amorphous HfO2 on amorphous InGa3Zn2O8, N on O's site with added H (charge 0; 4.9 Å into the amorphous InGa3Zn2O8 from the interface; nearest its centre are Zn at 0.8 Å, O at 1.5 Å and H at 2.1 Å) in a stack; PBEsol on HSE06 geometries (remark: atoms' shifts narrowly missed their lab check; one small model of the interface; includes a wider rearrangement of the stack); initial-state In 3d binding-energy shift caused by the defect (one atom 2.9 Å from the defect's centre) 0.16 eV; initial-state O 1s binding-energy shift caused by the defect (one atom 2.9 Å from the defect's centre) 0.12 eV; initial-state O 1s binding-energy shift caused by the defect (one atom 3.0 Å from the defect's centre, the lower in value of 2 sorts there) -0.18 eV; initial-state O 1s binding-energy shift caused by the defect (one atom 3.0 Å from the defect's centre, the higher in value of 2 sorts there) -0.10 eV; initial-state O 1s binding-energy shift caused by the defect (one atom 3.1 Å from the defect's centre) -0.16 eV; initial-state In 3d binding-energy shift caused by the defect (mean over 2 atoms 3.9 Å from the defect's centre) -0.05 eV